DFT results

r²SCAN gives SnZrNa2S4 [P2/m] a states at Fermi level with spin-orbit coupling of 0.06 per eV per atom.
r²SCAN gives YAG (YAG) [Ia-3d] an electrons per atom (filled shells, Y 4d) of 1.1, a band centre from the valence band top (filled shells, Y 4d) of -2.31 eV, an electrons per atom (filled shells, Al 3p) of 0.7, a band centre from the valence band top (filled shells, Al 3p) of -3.10 eV, an electrons per atom (filled shells, O 2p) of 5.1 and a band centre from the valence band top (filled shells, O 2p) of -1.88 eV.
r²SCAN gives IrRh2V3 [Ima2] a states at the Fermi level per eV per atom of its element (V 3d) of 0.69, a states at the Fermi level per eV per atom of its element (Rh 4d) of 0.26 and a states at the Fermi level per eV per atom of its element (Ir 5d) of 0.18.
r²SCAN gives Hf4SiC2Sb [P-6m2] (remark: metallic, and in good metals electrons carry most of the heat) a bulk over shear modulus of 1.97, a longitudinal sound speed of 4.89 km/s, a transverse sound speed of 2.69 km/s, a mean sound speed of 3.00 km/s, a Debye temperature of 352 K and a minimum lattice thermal conductivity of 0.89 W/(m K).
HSE06 gives potassium octafluororhenate(VI) [Pnma] a sizes of the largest moments within atomic spheres (Re) of 0.51 μB.
r²SCAN+U gives SrCuS2O8 [P-1] an electrons per atom (filled shells, Cu 3d) of 9.2, a band centre from the valence band top (filled shells, Cu 3d) of -3.15 eV, an electrons per atom (filled shells, S 3p) of 1.2, a band centre from the valence band top (filled shells, S 3p) of -6.28 eV, an electrons per atom (filled shells, O 2p) of 4.9 and a band centre from the valence band top (filled shells, O 2p) of -3.06 eV.
r²SCAN+rVV10 gives cesium hexachloroselenate [Fm-3m] an electron density of states mass of 1.6 m_e, an effective density of conduction states at 300 K of 5e+19 per cm³, a distance to the next conduction band of 0.80 eV, a hole mass of 2.7 m_e, a hole density of states mass of 9.2 m_e and an effective density of valence states at 300 K of 7.1e+20 per cm³.
r²SCAN gives Ba3Sb2O7 [I4/mmm] a permittivity at 633 nm (ε1) of 1.3 and a permittivity at 633 nm (ε2) of 0.11.
r²SCAN gives CoFeMnGe [F-43m] a plasma frequency of 2.04 eV, a rms Fermi velocity of 1.95 ×10⁵ m/s, a resistivity times mean free path of 25.5 ×10⁻¹⁶ Ω m² and a spin polarisation of current of 69 %.
r²SCAN gives HfNiON [P2_1/m] an elastic constant (C46) of 1.8 GPa.
r²SCAN predicts that GaAu6Y [C2/m] has an absorption of a small sphere in water (400 to 700 nm) of 20 μm²/μm³ and an absorption of a small sphere in water (700 to 1350 nm) of 3.2 μm²/μm³.
r²SCAN+rVV10 gives GaCaI3 [C2/m] a nearest neighbours (Ca–I) of 3.11 Å and a nearest neighbours (Ga–I) of 3.21 Å.
r²SCAN+U gives Cu2CeCsCl8 [C2/m] an electron effective mass of 5.90 m_e.
r²SCAN gives Al2Ge2O7 [C2/c] a hole mass (at 12° from c) of 3.6 m_e, a hole mass (along b) of 5.2 m_e and a hole mass (at 12° from the normal to the bc plane) of 12 m_e.
r²SCAN gives Pd4RhCa5 [P4/mmm] a resistivity times mean free path along worst axis of 23.5 ×10⁻¹⁶ Ω m².
HSE06 predicts that InRbAs2O7 [P-1] has a calculated least direct gap of 4.83 eV and a calculated band gap with spin-orbit coupling of 4.81 eV.